Computed values

Phosphorus at the selenium position (P$_{Se}$) (site 1 of 3) in ordered Cd$_{0.5}$Hg$_{0.5}$Se$_{0.5}$Te$_{0.5}$ (P3m1, trigonal) (1/9 substitution) was studied in PBEsol, where its energy of substitution equals 1.28 eV.

Within HSE06, Cl substituting for I (site 2 of 2) in a sheet of Bi2SSeI2 (1 in 12) is found to have an energy of substitution of -0.51 eV.

Within HSE06, zinc at the aluminum position (Zn$_{Al}$) (site 7 of 8) in ordered AlP$_{0.125}$As$_{0.375}$Sb$_{0.5}$ (Pm, monoclinic) (1/16 substitution) (remark: doubtful) is found to have an energy of substitution of 0.85 eV.

Sn substituting for As in Al6N3P2As (Pm) (1 in 4) was studied in SevenNet-0 (machine-learned potential), where its energy of substitution equals 1.73 eV.

B substituting for Ga (site 4 of 6) in Ga6N3P2As (Pm) (1 in 12) was studied in HSE06, where its energy of substitution equals 0.69 eV.

Tin at the antimony position (Sn$_{Sb}$) (site 2 of 2) in S$_2$Sb (C2/m, monoclinic) (1/12 substitution) was studied in HSE06+D3(BJ) (remark: doubtful: it includes the strain energy of another functional's geometry), where its energy of substitution equals 0.31 eV.

O substituting for Cl in Cs2NaBiCl6 (Fm-3m) (1 in 18) was studied in PBEsol, where its energy of substitution equals 1.98 eV.

Indium at the nickel position (In$_{Ni}$) in Cr3Si-type NiV$_3$ (1/8 substitution) was studied in PET-OMat-S (machine-learned potential), where its energy of substitution equals 1.65 eV.

Within r2SCAN, gallium at the germanium position (Ga$_{Ge}$) (site 1 of 3) in Ge$_4$Ir$_3$La$_2$Mg (C222, orthorhombic) (1/12 substitution) is found to have an energy of substitution of 0.07 eV.

Within PBEsol, zinc at the nickel position (Zn$_{Ni}$) in NiPPt$_5$ (P4/mmm, tetragonal) (1/4 substitution) (remark: doubtful) is found to have an energy of substitution of -1.47 eV.

Within PET-MAD-S 1.6 (machine-learned potential), gold at the zinc position (Au$_{Zn}$) in NiRh$_2$Zn$_4$ (I4/mmm, tetragonal) (1/16 substitution) is found to have an energy of substitution of 1.09 eV.

Within r²SCAN+rVV10+SOC, zinc at the indium position (Zn$_{In}$) in Ag$_5$In (R3m, rhombohedral) (1/4 substitution) (remark: doubtful: it includes the strain energy of another functional's geometry) is found to have an energy of substitution of -0.21 eV.

Within PBEsol, lead at the gallium position (Pb$_{Ga}$) (next to 3 As and 1 P) in AlAs$_2$Ga$_2$P (C2, monoclinic) (1/12 substitution) is found to have an energy of substitution of 1.88 eV.

Bismuth at the tellurium position (Bi$_{Te}$) in RbScTe$_2$ (R$\bar{3}$m, rhombohedral) (1/14 substitution) was studied in optPBE-vdW (remark: doubtful: the k-mesh, or the interpolation on it, may be too coarse), where its energy of substitution equals 2.17 eV.

Copper at the germanium position (Cu$_{Ge}$) in A15 Cr$_3$Ge (1/8 substitution) was studied in OFR2 (remark: doubtful: it includes the strain energy of another functional's geometry), where its energy of substitution equals 1.23 eV.

Within HSE06, Bi substituting for Sn in a sheet of SnTeS4 (1 in 12) (remark: doubtful: it includes the strain energy of another functional's geometry) is found to have an energy of substitution of 1.18 eV.